* lanthanum chloride [Fm-3m]: r²SCAN density 4.538 g/cm³, mean distance to the nearest neighbour 3.078 Å, lattice constant a 7.107 Å, mean distance from the Cl site to its 8 nearest neighbours 3.078 Å; vs experiment: LaCl3 (P63/m): density 3.84 g/cm³ (anhydrous, given as relative density)
* Co2GeSi [Pmn21]: GGA-PBEsol density 7.586 g/cm³, mean distance to the nearest neighbour 2.285 Å, lattice constant a 2.961 Å, lattice constant b 5.395 Å, lattice constant c 5.990 Å, mean distance from the Co site to its 10 nearest neighbours 2.516 Å